Calculated properties

Nb5Zn (P-62m) / PET-MAD-S 1.6 (machine-learned potential) (remark: without LO-TO splitting) / highest optical phonon frequency at Γ: 218 cm⁻¹
platinum gallium phosphide (Pt5GaP) (P4/mmm, no. 123), -1.5% [110] uniaxial strain / SevenNet-l3i5 (machine-learned potential) (remark: without LO-TO splitting) / highest optical phonon frequency at Γ: 324 cm⁻¹
Zr-Al-Ga compound Zr8AlGa (P4/m, no. 83) / PBEsol (remark: without LO-TO splitting) / highest optical phonon frequency at Γ: 248 cm⁻¹
Mg-Y-Cu compound Mg2YCu2 (I4/mmm, no. 139), constrained to the Mg2YPd2 lattice / r2SCAN (remark: without LO-TO splitting) / highest optical phonon frequency at Γ: 328 cm⁻¹